Simulation summary

NiTe, (10-10) surface slab, roughly 10 angstroms thick
functional: PBE
density of states within about 0.2 eV of the Fermi energy: 0.676 states/eV per atom